DFT results

PBEsol gives monoclinic Au$_{2}$SiSe$_{3}$(11$\bar{1}$) (Cc) a γ$_{surf}$ of 0.22 J m-2. r2SCAN+rVV10 predicts that the (0001) surface of CsDyS2 (P63/mmc) (another cut) (remark: may be polar) has a γ$_{surf}$ of 1.41 J m-2. r2SCAN+rVV10 gives the (110) surface of Ga2Te3 (C2221) a γ$_{surf}$ of 0.43 J m-2. r2SCAN predicts that the (11$\bar{2}$1) facet of beta-domeykite (tricopper arsenide) (P6$_{3}$cm) has a γ$_{surf}$ of 0.55 J m-2. r2SCAN+rVV10 predicts that rhombohedral LiSc$_{6}$RuI$_{12}$(21$\bar{3}$1) (R$\bar{3}$) has a γ$_{surf}$ of 0.26 J m-2. r2SCAN gives orthorhombic Ba$_{3}$SrSn$_{2}$RuO$_{10}$(011) (Cmc2$_{1}$) (remark: may be polar) a γ$_{surf}$ of 0.78 J m-2. r2SCAN+D4 predicts that rhombohedral Ta$_{2}$CN$_{2}$H$_{2}$(0001) (R$\bar{3}$m) has a γ$_{surf}$ of 0.21 J m-2. r2SCAN predicts that the (100) facet of orthorhombic aluminum antimonate (AlSbO$_{4}$) (Cmmm) has a γ$_{surf}$ of 0.81 J m-2. r2SCAN+rVV10 predicts that orthorhombic La$_{2}$SnS$_{5}$(100) (Pbam) has a γ$_{surf}$ of 0.63 J m-2. r2SCAN predicts that tetragonal CoNiB(111) (P4/mbm) has a γ$_{surf}$ of 2.71 J m-2. r2SCAN+rVV10 gives rhombohedral DyAl$_{3}$C$_{3}$(11$\bar{2}$0) (R3m) a γ$_{surf}$ of 2.33 J m-2. r2SCAN predicts that orthorhombic LuNi$_{3}$B$_{2}$(011) (Cmmm) (no spin) has a γ$_{surf}$ of 2.30 J m-2. r2SCAN predicts that orthorhombic Li$_{3}$NbSe$_{4}$(110) (Pna2$_{1}$) has a γ$_{surf}$ of 0.24 J m-2. r2SCAN gives tetragonal ordered Ta$_{0.5}$Nb$_{0.5}$(210) (P4/nmm) a γ$_{surf}$ of 2.56 J m-2. r2SCAN gives orthorhombic MgSc$_{4}$(SH)$_{2}$S$_{6}$(121) (Imm2) a γ$_{surf}$ of 0.62 J m-2. r2SCAN gives tetragonal TlAgMgCdSe$_{4}$(110) (P$\bar{4}$2c) (remark: may be polar) a γ$_{surf}$ of 0.41 J m-2. r2SCAN gives rhombohedral Ta$_{8}$Os$_{3}$Ir$_{5}$Be$_{3}$Al$_{3}$Sn$_{5}$(0001) (R3m) (remark: may be polar) a γ$_{surf}$ of 1.95 J m-2. r2SCAN+rVV10 predicts that triclinic Y$_{5}$Ge$_{4}$Se$_{14}$($\bar{1}$11) (P1) has a γ$_{surf}$ of 0.54 J m-2. r2SCAN+rVV10 predicts that monoclinic AlPoI(100) (P2$_{1}$/c) has a γ$_{surf}$ of 0.11 J m-2. r2SCAN+rVV10 gives monoclinic La$_{27}$As$_{22}$Te$_{7}$(100) (C2/m) a γ$_{surf}$ of 0.33 J m-2. r2SCAN gives the (0001) surface of CaCoSc2SbI4 (R3m) (no spin) a γ$_{surf}$ of 0.02 J m-2. r2SCAN+U predicts that the (211) surface of CaCu2O4 (I41/a) (remark: may be polar) has a γ$_{surf}$ of 1.40 J m-2. r2SCAN gives tetragonal TiV$_{2}$Tc$_{2}$(105) (I4/mmm) a γ$_{surf}$ of 2.97 J m-2. r2SCAN predicts that the (211) surface of Ba3SiO5 (I4/mcm) (remark: may be polar) has a γ$_{surf}$ of 0.98 J m-2. r2SCAN gives the (130) surface of CrB (Cmcm) a γ$_{surf}$ of 3.23 J m-2. r2SCAN gives tetragonal Zr$_{2}$TiSi$_{2}$(221) (P4/mbm) a γ$_{surf}$ of 2.11 J m-2. r2SCAN predicts that the (130) surface of Sr2Zn3In5 (Ibam) has a γ$_{surf}$ of 0.75 J m-2. PBEsol gives the (001) surface of ScPt5Si (P4/mmm) a γ$_{surf}$ of 2.10 J m-2. PBEsol gives trigonal Zr$_{8}$C$_{7}$Sb$_{2}$(0001) (P$\bar{3}$m1) a γ$_{surf}$ of 0.08 J m-2. r2SCAN+rVV10 predicts that monoclinic KGaSe$_{2}$(10$\bar{1}$) (C2/c) has a γ$_{surf}$ of 0.45 J m-2. r2SCAN gives the (001) surface of NaTa6C6 (I4/mmm) a γ$_{surf}$ of 0.52 J m-2. r2SCAN predicts that cubic MgPt$_{3}$(110) (Pm$\bar{3}$m) has a γ$_{surf}$ of 1.81 J m-2.